DFT results

orthorhombic GeSi5 in No. 44, +2% uniaxial strain parallel to [001] by Tersoff (force field) => strain-induced change in total energy 2.457 meV per atom, σ (uniaxial, tension positive) 1.944 GPa